compound	symmetry	method	computed band gap with spin-orbit coupling [eV]
BaSr3Au	Pm-3m	r²SCAN	0.00
Mg3ZrIr4	Im-3m	r²SCAN	0.00
PaPt6In	P4/mmm	r²SCAN	0.00
Cs4La3YS8	R-3m	HSE06	3.17
Y2TiAu3Al4	P-4m2	r²SCAN	0.00
YScTeSe	R3m	r²SCAN	0.00
Hf4Pd7Ga6	Im-3m	r²SCAN	0.00
La5CoSb2	Pbam	r2SCAN+rVV10	0.00
ordered HfGe0.5Si0.5	P21/m	HSE06	0.00
Co6Sn4B	P63/mmc	r²SCAN	0.00
Hf6Sn2As	P-62m	r²SCAN	0.00
CeAcVN4	Cmcm	HSE06	0.00